At the PBEsol level, Sc<sub>3</sub>VO<sub>6</sub> (space group R-3, no. 148) shows a calculated ε(lowest unoccupied) − ε(highest occupied) of 0.000 eV.

At the r2SCAN+D3(BJ) level, rhenium substituting for gallium (ReGa) in gallium phosphide (GaP) (1 in 16) shows a substitutional energy of 2.4 eV.

According to PBEsol, Cu3BiS4 (space group P-43m) has a volume per atom of 20 A^3/atom.

According to r²SCAN, the (100) surface of MnAuO3 (space group P21/m) (17.8 Å film) (remark: not the ground state) has a total magnetic moment per atom of 0.7 μ_B/atom.

At the vdW-DF2 level, a neutral silver monovacancy (VAg) (site 2 of 6) in Ag<sub>11</sub>CuSn<sub>3</sub>Sb (space group Pmm2, no. 25) (32-atom cell) shows a D(E) averaged from about 0.4 eV below to about 0.4 eV above E<sub>F</sub> of 0.275 states/eV per atom.

At the HSE06 level, Mg<sub>4</sub>IrPtAl<sub>2</sub>(11-20) surface (space group P-6m2, no. 187) (10.8 Å film) shows a vacuum work function of 4.2 eV.

According to SCAN0, Ba<sub>2</sub>CaAl<sub>2</sub>P<sub>4</sub> (space group C2/m, no. 12) has a calculated energy gap of 1.9 eV.

According to HSE06+D3(BJ), chlorine substituting for sulfur (ClS) (site 2 of 6) in NbW<sub>3</sub>S<sub>6</sub>Te<sub>2</sub> (space group P3m1, no. 156) (1 in 18) has a substitutional energy of 0.5 eV.

At the r²SCAN level, Al2SSe2 (space group Imm2) shows a volume per atom of 24 A^3/atom.

At the OFR2 level, ScPtGa (space group Pnma) shows a D(E) averaged from about 0.4 eV below to about 0.4 eV above E<sub>F</sub> of 0.518 states/eV per atom.

According to TM, a (010)-oriented slab of MgCoGa<sub>2</sub> (about 7 Å thick (on the ordered crystal's own axes), with Sn for the outermost Ga) has a vacuum work function of 4.6 eV.

According to PBEsol+D3, Zn<sub>2</sub>CdO<sub>3</sub>(100) surface (space group Cmc2<sub>1</sub>, no. 36) (10.1 Å film) has an ionization potential of 6.3 eV.